Task: estimate the r2SCAN meta-GGA result for an added oxygen atom in amorphous TiN (in one cell, at the highest saddle of the easiest endless path, with nearby atoms Ti 1.90, Ti 1.95, Ti 1.97, Ti 2.13 Å away, without zero-point energy) (remark: not checked against measurements; a most stable site has a host atom moved to another place, and a lower one may have been missed; for H in metallic glasses such barriers are mostly above the measured ones; a learned potential made the glass).
Answer: diffusivity activation energy (E_a) 3.47 eV

Q: What does rev-vdW-DF2 give for inward diffusion of O at the Al-terminated RuAl(100) surface (1.4 O atoms/nm², from its most stable site up to 2.15 Å deep to that 2.15 to 4.3 Å deep) (remark: not checked against measurements)?
A: The overall barrier height excluding zero-point energy is 0.98 eV, the change in the energy barrier on including zero-point energy is 0 eV and the attempt frequency at 300 °C is 5.7e+12 s⁻¹.

Task: estimate the HSE06 on r²SCAN geometries result for a Ga atom (neighbours O at 1.80, 1.88, 1.88 and 1.89 Å; nearest metal Ga at 2.90 Å; 2.35 Å from the defect) at an O vacancy holding two H (charge +1; as H2; the missing O was bonded to 2 In, 1 Ga and 1 Zn; nearest metals Zn at 2.3 Å, In at 2.3 Å, In at 2.5 Å, Ga at 2.5 Å and In at 3.3 Å) in amorphous In-Ga-Zn oxide (In:Ga:Zn = 1:2:1) (remark: a learned potential made the glass; this form is never the stable one in HSE06).
Answer: atomic s spin population ρ_s in the PAW sphere 0.003 electrons, p-orbital spin population in the atom's PAW sphere 0.004 electrons and d spin density integrated over the atom's PAW sphere 0.004 electrons

Q: What does RPBE//rev-vdW-DF2 give for Mo(s) formation from MoO2F2(g) and 3 H2(g) with 2 H2O(g) and 2 HF(g) as by-products (remark: this method missed its lab check, putting depositions too far uphill)?
A: The E_elec(products) − E_elec(reactants) is 0.72 eV, the ΔG_rxn (200 °C, each gas at 1 bar) is 1.05 eV, the ΔG_rxn (300 °C, each gas at 1 bar) is 1.02 eV and the ΔG_rxn (400 °C, each gas at 1 bar) is 0.99 eV.

Task: estimate the B3LYP-D4/C-PCM result for the first transition state for cleavage of the Si–Ge bond in the SiGe cluster model SiH2(GeH3)-GeH3 by H2F3⁻ in aqueous solution (3 further explicit waters, etchant at 1 mol/L, associative path; at this point: Si-F forms and 2 H transfers).
Answer: silicon–germanium separation along the bond to the leaving group 2.389 angstrom, imaginary frequency magnitude 138 1/cm, interatomic distance r(Si-F) for the developing bond 2.123 angstrom and angle between the forming bond and the leaving-group bond 86 °

Q: What does r2SCAN meta-GGA give for the IDB* configuration of the (10-10) inversion domain boundary in BN [P63mc]?
A: The expansion normal to the fault plane is 0.026 angstrom.

Q: What does ωB97M-V//ωB97X-D3(BJ) give for the gas-phase dissociation SiHClBrI → SiHClI + Br (remark: not checked against measurements)?
A: The bond strength (BDE, 0 K) is 3.84 eV.

Task: estimate the r²SCAN ΔSCF on r²SCAN+rVV10 geometries result for a surface Al atom (bonded to 3 O, and to O of the adsorbate; 0.3 Å above the adsorbate-free surface's top heavy atom) beside intact adsorbed H2O on clean α-Al2O3(0001) slab (coverage = 0.73/nm2) (remark: its calibration, in a metal, may not carry over).
Answer: BE(Al 2p3/2) relative to E_vac of the surface prior to adsorption (single-line experimental calibration) 78.79 eV

Q: What does ωB97M-V//ωB97X-D3(BJ) give for loss of Br⁺ from gas-phase TiBr2⁺ leaving neutral TiBr (remark: not checked against measurements)?
A: The energy change on dissociation at 0 K is 7.90 eV.

Task: estimate the r2SCAN meta-GGA result for sulfur at the coincidence-lattice interface between Rh(111) and the N-terminated (000-1) face of wurtzite-structure AlN (solute coverage 1 atom per 0.75 nm², 4:3 coincidence cell, 30° rotation, AlN strained -0.1% and -0.1%) (remark: not checked against measurements; an idealized interface, with no sites tried inside the AlN).
Answer: segregation energy at the most stable site, relative to a substitutional site in bulk Rh (negative = favorable segregation) -1.76 eV

Task: estimate the rev-vdW-DF2 on r²SCAN+rVV10 geometries result for one Pb atom on suspended graphene with a hexa-vacancy comprising one hexagonal ring (remark: the same calculation in r2SCAN+rVV10 missed its lab check).
Answer: −ΔE_ads at the most stable site, relative to the free atom 5.82 eV, energy of the transition state for crossing the sheet, with the free atom as zero -5.83 eV, energy at the most stable site relative to an adatom on the pristine sheet -5.35 eV and transition-state energy for passing through the sheet, relative to an adatom on the pristine sheet -5.36 eV

Task: estimate the PBEsol on r²SCAN geometries result for magnesium interstitial in amorphous Ru50Ta50 (optimized from starting points in the largest free-volume pockets, avg. over sites) (remark: not checked against measurements; a learned potential made the glass; other atoms move most in some hops).
Answer: dissolution energy at the saddle point of the lowest-barrier hop, relative to bulk Mg 2.54 eV

Task: estimate the LAK result for O_i in the Mo(110)/a-SiO2/Mo(110) stack with 1.8 excess O per nm² (separation of 1.4 Å from the electrode's top atomic plane facing interface 2, areal concentration 8.9×10¹³ cm⁻²) (remark: one site in one model; includes a wider rearrangement of the stack; not checked against measurements).
Answer: E_f at the electrode's E_F (O2 molecule reference) -4.24 eV

Task: estimate the HSE06 hybrid DFT result for Nb2Te3 [C2/m] (r2SCAN structure, axes b < c < a) (remark: without dispersion, so weakly bound layers or chains may lie too far apart).
Answer: ρ_0λ from the directionally averaged conductivity in the constant-mean-free-path approximation 60.4 ×10⁻¹⁶ Ω m²

Q: What does B2GP-PLYP-D3(BJ)//ωB97X-D3(BJ) give for gaseous MoH2Cl (name: chlorodihydridomolybdenum) (remark: not checked against measurements)?
A: The vertical IP is 8.91 eV, the adiabatic IP (cation undergoes rearrangement) is 7.99 eV, the vertical electron affinity EA_v is 1.15 eV, the EA_ad is 1.90 eV and the vertical detachment energy of the anion is 2.60 eV.

Task: estimate the r²SCAN+rVV10 result for P21/c ZrO2 with 12.5% La on the cation sublattice, 3.12% compensating vacancies on the O sublattice and sequential dopant filling of adjacent (010) cation planes (indexed in the polar cell) (relaxed lattice, Zr28La4O62 simulation cell).
Answer: direction-averaged clamped-strain static permittivity 21.7, smallest eigenvalue of the static ε_r tensor at zero strain change 18.9, intermediate principal component of the static permittivity tensor (clamped) 22.3 and highest principal static relative permittivity at constant strain 23.9